Computed values

[GGA-PBEsol] GdY3Cu2O8 (Amm2), -1% axial strain in the [010] direction: lattice parameter a = 5.429 Å, cell parameter along the b axis = 5.363 Å, lattice parameter c = 11.64 Å, mass per unit volume = 6.654 g/cm^3, avg. NN distance rNN = 2.089 Å, shortest O nearest-neighbour distance = 1.908 Å